Computed values

AlN, Cl at the N position, charge -1, spin 1/2, about Cs symmetry, nucleus: Al with 4 N at 1.87 to 1.90 Å, 5.22 Å from the atom with the most spin, mean of 2 alike; DD-PBE0 on HSE06 geometries; spin density integrated over the atom's Voronoi cell: 0.003 electrons